DFT results

Li5AsO [C2/m] | HSE06 | calculated minimum direct energy gap: 2.49 eV | calculated fundamental gap including spin–orbit effects: 2.10 eV
Ni2In2O5 [P-3m1] | r²SCAN+U | atomic volume: 12 A^3/atom
defect chalcopyrite HgGa2Se4, (103)-oriented surface | r²SCAN+rVV10 | specific surface energy: 0.6 J m⁻²
NaMgScWO6 [R3] | r2SCAN | shear modulus: 69 GPa | Young's modulus: 177 GPa
Si2CO2 [P3] | r²SCAN+rVV10 | theoretical density: 2.42 g/cm³ | decomposition energy (negative if stable): 76 meV atom⁻¹ | atomization energy per atom: 6.49 eV/atom
Sc7Pd3H8 [P4/mmm] | r2SCAN | ΔHf: -0.8 eV/atom
MnNb2N3 [P6_322] | r2SCAN | net spin moment: 0.0 μB per atom
MnTiO4 [Pmn21], (021) surface | r²SCAN+U (remark: may be polar) | specific surface energy: 1.1 J m⁻²
GeV2S7 [P1] | r²SCAN+rVV10 | ΔHf: -0.7 eV/atom
Ba3Sc2N4 [C2/c] | r2SCAN | ΔHf: -1.2 eV/atom
Ti2SiN4 [Pmma] | r²SCAN+rVV10 | theoretical density: 4.28 g/cm³ | decomposition energy (negative if stable): 81 meV atom⁻¹ | atomization energy per atom: 6.38 eV/atom | electronic DOS g(EF): 0.08 per eV per atom
VSBr [P2_1/m] | r²SCAN+rVV10 | theoretical density: 4.10 g/cm³ | decomposition energy (negative if stable): 27 meV atom⁻¹ | atomization energy per atom: 4.35 eV/atom